{"compound": "orthorhombic EuScO3", "method": "r2SCAN", "nearest neighbours (Sc–O) [Å]": 2.09, "nearest neighbours (Eu–O) [Å]": 2.27}
{"compound": "Ir2PtB2", "space_group": "I4/mmm", "method": "r2SCAN", "states at the Fermi level [per eV per atom]": 0.39}
{"compound": "Y2HfCu4Ge4", "space_group": "Immm, orthorhombic", "method": "r2SCAN", "resistivity times mean free path along worst axis [×10⁻¹⁶ Ω m²]": 35.5}
{"compound": "Ba3Pt3Sn", "space_group": "Cmcm", "method": "r2SCAN", "permittivity at 633 nm (ε1)": 1.7, "permittivity at 633 nm (ε2)": 14}
{"compound": "LaAgAl2", "space_group": "R-3m, rhombohedral", "method": "r2SCAN", "unscreened plasma energy of free electrons [eV]": 3.60, "least unscreened plasma energy over polarisations [eV]": 3.08, "lowest plasmon [eV]": 12.39, "plasmonic quality −ε1/ε2 at 633 nm": 0.16, "sunlight absorbed by an opaque piece [%]": 38, "daylight through a 10 nm film [%]": 20}
{"compound": "La4Ni2Ru", "space_group": "I-42d, tetragonal", "method": "r2SCAN", "field gradient Vzz (La) [×10²¹ V/m²]": 5.90, "field gradient's asymmetry (La)": 0.88, "quadrupole coupling size (La) [MHz]": 29.4, "highest NQR line (La) [MHz]": 5.78, "field gradient Vzz (Ni) [×10²¹ V/m²]": -7.21, "field gradient's asymmetry (Ni)": 0.16}
{"compound": "Ba5Pb3", "space_group": "I4/mcm, tetragonal", "method": "r2SCAN", "absorption of a small sphere in water (400 to 700 nm) [μm²/μm³]": 19, "absorption of a small sphere in water (700 to 1350 nm) [μm²/μm³]": 4.1}
{"compound": "Rb2BaNp2O7", "space_group": "I4/mmm, tetragonal", "method": "r2SCAN+U", "quadrupole coupling size (Ba) [MHz]": 11.2, "highest NQR line (Ba) [MHz]": 5.60}
{"compound": "Na3UNp2N6", "space_group": "C2/m", "system": "237Np Mössbauer spectrum", "method": "r2SCAN", "isomer shift against NpAl2 (Np) [mm/s]": -18}
{"compound": "Hf5Ga2Bi", "space_group": "I4/mcm", "method": "r2SCAN", "formation energy [eV/atom]": -0.39}
{"compound": "TlCdVBr6", "space_group": "C2, monoclinic", "method": "r2SCAN+U+rVV10", "sizes of spin moments (with spin-orbit coupling, V) [μB]": 1.86}
{"compound": "BaLaSb2Se6", "space_group": "P21/c, monoclinic", "method": "r2SCAN+rVV10", "elastic constant (C46) [GPa]": 1.7}
{"compound": "Fe5Al2SiB2", "space_group": "Pm", "method": "r2SCAN", "electrons per atom (filled shells, Fe 3d)": 7.0, "band centre from the Fermi level (filled shells, Fe 3d) [eV]": -2.32, "electrons per atom (filled shells, Al 3p)": 2.2, "band centre from the Fermi level (filled shells, Al 3p) [eV]": -4.87, "electrons per atom (filled shells, Si 3p)": 2.9, "band centre from the Fermi level (filled shells, Si 3p) [eV]": -4.87}
{"compound": "CsAgUSe3", "space_group": "Cmcm, orthorhombic", "method": "r2SCAN+rVV10", "electron effective mass [m_e]": 5.30}
{"compound": "NaBePO4", "space_group": "I-4", "method": "r2SCAN", "electron density of states mass [m_e]": 0.55, "effective density of conduction states at 300 K [per cm³]": 1e+19, "distance to the next conduction band [eV]": 2.84, "hole mass [m_e]": 12, "hole density of states mass [m_e]": 28, "effective density of valence states at 300 K [per cm³]": 3.7e+21}
{"compound": "Rb6Si10O23", "space_group": "Amm2, orthorhombic", "method": "r2SCAN", "distance to the next valence band [eV]": 0.00}